DFT results

crystal  case  theory  remark  NQCC C_Q for ¹⁷O [MHz]  EFG asymmetry parameter η
a-InGaZnO (In:Ga:Zn = 1:3:6)  O atom (bonded to 1 Ga and 2 Zn at 1.82 to 1.93 Å), quenched structure 6, no defects  r2SCAN meta-GGA  such values missed their lab check; a learned potential made the glass  4.88  0.24